HSE06 on r²SCAN geometries predicts that an O atom (bonded to 4 Zn; 3.48 Å from the defect) at interstitial H (charge -1; as a hydroxyl; nearest metals Zn at 2.4 Å, Zn at 2.5 Å, Zn at 2.5 Å, Zn at 2.8 Å and Zn at 3.1 Å) in amorphous Ga-Zn oxide (Ga:Zn = 1:5) (remark: such values missed their lab check; a learned potential made the glass; it may ionize in a larger cell; metals trap two of the electrons, and in HSE06 such forms are almost never as stable as charge +1) has a quadrupole coupling C_Q of ¹⁷O of -1.95 MHz.
ωB97M-V//ωB97X-D3(BJ) predicts that the gas-phase dissociation Te(NH2)(NEt2)⁺ → Te(NH2) + NEt2⁺ (rearranged) (remark: not checked against measurements; the ion is at best metastable) has a dissociation energy at 0 K of -0.20 eV.
HSE06 gives indium on a lattice site in cubic C (Fd-3m) (spin-polarized, total moment 1 μB at charge state 0 and 0 μB at charge state -1) a transition level above valence band (0/-1) of 1.62 eV and a transition level below conduction band (0/-1) of 3.67 eV.
a mean-field microkinetic model on optB88-vdW//rev-vdW-DF2 (worse than guessing on published processes) predicts that thermal ALD of ZrSi2 on Si-terminated ZrSi2(021) (axes c < a < b) from ZrCp2Cl2, then SiH3N(CH3)2 (doses: 10 Pa for 2 s then 100 Pa for 10 s, with 5 s purges) (remark: this model missed its lab check; the model has no sink for the precursor's carbon, so any that stays limits growth; no growth of ZrSi2, with solid Si3N4 favoured; that may be false, as this functional puts deposition too far uphill) has a net Si growth per cycle (100 °C) of 0.00 atoms/nm², a net Zr growth per cycle (100 °C) of 0.00 atoms/nm², a net Si growth per cycle (200 °C) of 0.00 atoms/nm², a net Zr growth per cycle (200 °C) of 0.00 atoms/nm², a net Si growth per cycle (300 °C) of 0.00 atoms/nm² and a net Zr growth per cycle (300 °C) of 0.00 atoms/nm².
r²SCAN gives a free-standing 1.22 nm thick (100) film of cubic PtAl (P2_13) (thickness 10 atomic layers, each face terminated by Al and Pt and cut 0.92 Å above the subsurface Al/Pt layer, ordered O adatoms on the top face only, areal density 4.2 nm⁻²) a height of O above the film's highest atom of 0.80 Å, a shortest distance from adsorbed O to Al of 1.78 Å and a shortest distance from adsorbed O to Pt of 2.15 Å.
RPBE on r²SCAN geometries gives nickel diffusing by the vacancy mechanism in hexagonal V2AlC (P6_3/mmc) (substitutional on the Al site, paired with V_Al) (remark: not checked against measurements; activation energies built on it missed their lab check) a migration barrier (within the (001) plane) of 0.79 eV and a top of the highest hop in which the guest moves (above the lowest guest-vacancy pair) of 0.79 eV.
rev-vdW-DF2 predicts that the elementary step cyclo[C(CH3)(SiH)CHCHCHCH]* → cyclo[C(CH3)(Si)CHCHCHCH]* + H* on ScSi(010) (Sc/Si termination, lattice parameters c < a < b) (remark: this method missed its lab check) has an activation barrier from the adsorbed reactant of 0.48 eV.
rev-vdW-DF2 on r²SCAN+rVV10 geometries predicts that one Ar atom in amorphous As2Se3 (at one cell's lowest site, centred 2.69 Å from the nearest atom of the undisturbed glass, closest contact Ar to Se 3.35 Å) (remark: not checked against measurements; a learned potential made the glass) has a solution energy (from the free gas, negative if bound) of 0.05 eV.
rev-vdW-DF2 predicts that atomic H on Si-terminated NiSi2(111) with 10.4 Si per nm² preadsorbed (supercell area of 1.15 nm²) has a shortest bond from adsorbate H to surface Si of 1.50 Å.
LDA predicts that polar orthorhombic (Pca21) Hf0.5Zr0.5O2 with La on 3.12% of the cation sites and F on 1.56% of the anion sites (stress-free, one Zr16Hf15LaO63F SQS, homogeneous ferroelectric reversal, oxygen shifting across the cation planes via the Pbcm phase) (remark: not checked against measurements) has a switching barrier of 143.1 meV per formula unit, an energy of the reversed state relative to the start, with the dopants left in place of 0.5 meV per formula unit and a spontaneous polarization (half the charge switched along c) of 66.1 μC/cm².
r²SCAN+rVV10 on r²SCAN geometries predicts that one impact of a neutral 35 eV Ar atom on a-SiO2 with 1.4 free OH/nm² (incidence along the surface normal, lateral distance 0.34 Å to the O atom 0.6 Å below the top and 1.46 Å to the Si atom 1.2 Å below the top, slab temperature 0 K) (remark: not checked against measurements; one trajectory, not a mean; a learned potential made the glass) has a lasting energy change (of the relaxed slab holding the Ar and whatever left it, at rest, over the untouched slab and the free projectile) of 2.51 eV.
binary-encounter-Bethe (BEB) theory on G0W0 levels//ωB97X-D3(BJ) predicts that gaseous ZnF(acac) (name: (acetylacetonato)fluorozinc) (remark: not checked against measurements) has an electron energy at the peak of the ionization cross section of 94 eV.
harmonic transition-state theory on RPBE//rev-vdW-DF2 gives the reaction Ir(cod)(Cp)* → Ir(cyclo[CCH2CH2CHCHCH2CH2CH])(Cp)* + H* on Ir(111) precovered with 1.2 (Cp) per nm² (1.61 nm² cell, cod: 1,5-cyclooctadiene) (remark: any barrier to entering the layer is left out; may be too fast, as any rise to the separated fragments isn't counted) a log10 of the reaction probability per collision from the gas (300 °C, if the layer doesn't block it) of -17.9.
DD-r²SCAN predicts that germanium at the silicon position adjacent to phosphorus at the silicon position in β-Si3N4 (P6_3/m) (minimum-energy configuration at every charge state) (remark: not checked against measurements) has a lowest principal value of the elastic dipole (positive if it expands the crystal) (charge -1, Fermi level at the valence band top) of 0.7 eV, a middle principal value of the elastic dipole (positive if it expands the crystal) (charge -1, Fermi level at the valence band top) of 10.1 eV and a highest principal value of the elastic dipole (positive if it expands the crystal) (charge -1, Fermi level at the valence band top) of 17.2 eV.
PW6B95-D3(BJ)//ωB97X-D3(BJ) gives Nb(CH3O)F4 + CH3OH → Nb(CH3O)2F3 + HF (gas-phase protonolysis) (remark: the same calculation in ωB97M-V missed its lab check on activation energies; the saddle lies below the separated products) an activation enthalpy at 298 K (from separated reactants, singlet path) of -0.4 kJ/mol.
r²SCAN ΔSCF on r²SCAN+rVV10 geometries predicts that a C atom (in C4H10AlO; bonded to H, O and 2 C) of the adsorbed product of the step O-H* + AlMe2(OiPr) → O-AlMe(OiPr)* + CH4 on hydroxylated wz-ZnO(0001) (5.6 μ-OH nm⁻²) (surface coverage 0.92 nm⁻²) (remark: not checked against measurements; the slab has an unscreened polarization field; the product may have lower forms) has a core-level C 1s binding-energy shift (relative to C bonded to H, O and 2 C in gaseous AlMe2(OiPr)) of -2.07 eV, an initial-state part of the C 1s shift (relative to C bonded to H, O and 2 C in gaseous AlMe2(OiPr)) of -0.85 eV and a final-state (screening) part of the C 1s shift (relative to C bonded to H, O and 2 C in gaseous AlMe2(OiPr)) of -1.22 eV.
r²SCAN on HSE06 geometries predicts that an iridium interstitial in alpha-Al2O3 (R-3c) (charge 0, spin 1/2, about C1 symmetry, nucleus: O with 3 Al at 1.81 to 1.98 Å and 1 Ir at 2.05 Å, 2.05 Å from the atom with the most spin) (remark: this charge is never the stable one) has a quadrupole coupling eQVzz/h of ¹⁷O of 2.68 MHz and a net spin on the atom (in its Voronoi cell) of 0.065 electrons.
r²SCAN gives Mo occupying Cu sites at the (211) twin boundary of θ-CuAl2 (one solute per 0.74 nm² of boundary area) (remark: not checked against measurements; may depend strongly on the coverage) a Rice-Wang change in the work of separation per solute atom (negative if embrittling) (solute left where the cleavage finds it) of 0.12 eV, a change in the work of separation per area (solute left where the cleavage finds it) of 0.03 J/m² and a free-surface segregation energy from a substitutional site in bulk CuAl2 (negative if bound) (solute left where the cleavage finds it) of -0.67 eV.
RPBE//rev-vdW-DF2 predicts that the reaction HCOOH* → COOH* + H* on Rh(211) precovered with 1.7 acac per nm² (1.78 nm² cell, acac: acetylacetonate) (remark: no saddle, as the path falls straight to the products) has an energy of the proposed path's top above the adsorbed reactant of 0.26 eV and an energy of the proposed path's top above the separately adsorbed products of 1.15 eV.
HSE06 predicts that a Si dangling bond (backed by three Si) with added S near the interface of SiO2 on Si0.75Ge0.25(001) strained to Si (0.8 Å from interface 2 on the Si0.75Ge0.25 side) (remark: one site in one model; shallow levels aren't counted; a lower structure may be missing; the passivant also bonds to other atoms; the defect moves or rebonds away from this site; a nearby site is lower) has a stable charge with the Fermi level at the VBM of Si0.75Ge0.25 of 1 e and a stable charge with the Fermi level at the CBM of Si0.75Ge0.25 of 0.00 e.
LAK on r²SCAN geometries gives a Ga atom (bonded to 5 O; 3.74 Å from the defect) at interstitial H (charge -1; as H on metal; nearest metals Ga at 1.6 Å, Ga at 2.3 Å, Ga at 3.0 Å, Ga at 3.1 Å and Ga at 3.2 Å) in amorphous Ga2O3 (remark: such values missed their lab check; a learned potential made the glass; usually not the lowest form at this charge) a quadrupole coupling C_Q of ⁷¹Ga of -15.8 MHz.
r²SCAN+rVV10 predicts that a polar Pca2_1 ZrO2(001) slab between the Ti faces of two TiN(111) electrodes shorted together (8 cation planes thick, rock-salt TiN strained to fit the film, abrupt single-domain model, polarization counted from cubic fluorite, with 1/2 F added for each outermost cation at its top interface, polarized toward the top interface, at the interface that the polarization points toward) (remark: not checked against measurements) has a greatest height of the film's O beyond its outermost cations of 1.55 Å.
r²SCAN predicts that technetium at the zirconium position in monoclinic ZrO2 (spin state with total moment 2 μB for defect charge -3 and 1 μB for defect charge -4, metastable form of the defect at charge -4) (remark: one charge is never the lowest (negative U); the spin is unsure; one charge would lose its carrier to a band; the host also self-traps holes; such energies were too low in their lab check) has a vertical emission energy if radiative (hole capture at charge -4) of 3.20 eV.
G0W0@ωB97X-D3(BJ)//ωB97X-D3(BJ) gives gaseous Ru(EtCp)2 (name: bis(ethylcyclopentadienyl)ruthenium) (remark: not checked against measurements) a binding energy of occupied level 19 (counted from the highest, with levels of like energy grouped) of 17.8 eV, a binding energy of occupied level 20 (counted from the highest, with levels of like energy grouped) of 20.3 eV, a binding energy of occupied level 21 (counted from the highest, with levels of like energy grouped) of 22.2 eV, a binding energy of occupied level 22 (counted from the highest, with levels of like energy grouped) of 24.5 eV and a binding energy of occupied level 23 (counted from the highest, with levels of like energy grouped) of 26.7 eV.
r²SCAN on r²SCAN+rVV10 geometries gives 2H-MoSe2 (P63/mmc) with 6.25% of the Se atoms replaced by Te (2.0×10²¹ cm⁻³) (neutral dopants periodically arranged in the layered bulk, cell fixed to the undoped r2SCAN+rVV10 one, spin-orbit interaction omitted) (remark: not checked against measurements) a shift of the valence band edge on doping (aligned at the host's cores) of 0.022 eV, a spectral weight kept by the valence band edge of 98 %, a share of the valence band edge on Te of 1.2 %, a shift of the conduction band edge on doping (aligned at the host's cores) of -0.029 eV, a spectral weight kept by the conduction band edge of 98 % and a share of the conduction band edge on Te of 4.1 %.
transition-state theory on r²SCAN+rVV10 gives the reaction CH3* + H* → CH4(g) (recombinative desorption) at facing atoms of two dimer rows (Si-CH3 and Si-H) on otherwise hydrogen-covered, 2×1-reconstructed (001) surface of silicon (cell area 2.36 nm²) (remark: this method missed its lab check on barriers) a log10 of the rate constant of crossing the barrier in s⁻¹ (400 °C) of -8.6, a log10 of the rate constant of crossing the barrier in s⁻¹ (600 °C) of -3.7, a log10 of the rate constant of crossing the barrier in s⁻¹ (800 °C) of -0.6 and a log10 of the rate constant of crossing the barrier in s⁻¹ (1000 °C) of 1.5.
HISS gives Mn on Y's site in cubic Y2O3 (Ia-3) (on the Y site with 6 O neighbours at a mean 2.28 Å, net spin 4 μB at charge 0 and 5 μB at charge -1) (remark: such values missed their lab check) a vertical emission energy if radiative (electron capture at charge 0) of 1.35 eV and a vertical photoionization energy (electron release from charge -1) of 5.20 eV.
RPBE//rev-vdW-DF2 gives cyclo[CH2CH2CH2CH2CH2CH2CHCH]* → cyclo[CH2CH2CH2CHCH2CH2CHCH]* + H* on Pt(111) an activation barrier from the adsorbed reactant of 1.60 eV and an energy of the transition state relative to the gas-phase reactant of 1.19 eV.
r²SCAN+rVV10 on rescaled rev-vdW-DF2 geometries predicts that B migration toward the interior of NiSi at its Ni/Si-terminated (010) facet (b < a < c, 1.7 B/nm², surface to ≤ 2.15 Å subsurface, most stable sites) (remark: not checked against measurements) has an overall barrier (without zero-point energy) of 1.35 eV.
LAK on r²SCAN geometries predicts that an O atom (bonded to 3 In and 1 Zn; 3.11 Å from the defect) at an O vacancy (charge +2; the missing O was bonded to 2 In and 2 Zn; nearest metals Zn at 2.1 Å, In at 2.2 Å, In at 2.3 Å, Zn at 2.4 Å and Zn at 3.2 Å) in amorphous In-Ga-Zn-O (In:Ga:Zn = 5:1:6) (remark: such values missed their lab check; a learned potential made the glass) has a quadrupole coupling C_Q of ¹⁷O of 1.81 MHz.
r²SCAN gives an In atom (bonded to 6 O; to 5 O without the defect; 2.72 Å from the defect) at an O vacancy holding two H (charge +2; as one H on metal and a hydroxyl; the missing O was bonded to 2 In and 1 Ga; nearest metals In at 2.0 Å, In at 2.1 Å, Ga at 2.8 Å, Ga at 3.0 Å and Ga at 3.4 Å) in amorphous In-Ga-Zn-O (In:Ga:Zn = 3:2:1) (remark: not checked against measurements; a learned potential made the glass; without the cell's charged background, about 0.2 eV higher per unit of positive charge; with the core hole its sign may differ) an initial-state In 1s binding-energy shift (relative to its element's mean in the defect-free film) of 0.14 eV and an initial-state In 1s binding-energy shift (relative to the same atom without the defect) of 0.15 eV.
ωB97M-V/SMD//B3LYP-D4 gives the second transition state of OH⁻-induced Ge-Ge bond cleavage in the Ge cluster model GeH2(GeH3)-GeH3 in aqueous solution (1 further explicit water, etchant at 1 mol/L, direct path with no adduct; at this point: H transfer) an intrinsic atomic orbital charge on the central Ge of 0.68 e and an intrinsic atomic orbital charge on the leaving Ge of -0.02 e.